First-principles data

compound, space group, theory, atomic volume [Å³/atom]
V-Cu-Ni compound V12Cu3Ni, I4/mmm, DFT (PBEsol), 12